{"compound": "SnBa5Te6", "space_group": "C2/m, No. 12", "system": "119Sn Mössbauer effect", "method": "r²SCAN+rVV10", "isomer shift against CaSnO3 or SnO2 (Sn) [mm/s]": 3.83, "quadrupole splitting (Sn) [mm/s]": 0.01, "field gradient Vzz (Sn) [×10²¹ V/m²]": -0.128, "field gradient's asymmetry (Sn)": 0.25}
{"compound": "Ba2Sn(OH)8", "space_group": "P21/c", "system": "119Sn Mössbauer spectrum", "method": "r2SCAN meta-GGA", "isomer shift against CaSnO3 or SnO2 (Sn) [mm/s]": 0.10, "quadrupole splitting (Sn) [mm/s]": 0.43, "field gradient Vzz (Sn) [×10²¹ V/m²]": -4.72, "field gradient's asymmetry (Sn)": 0.78}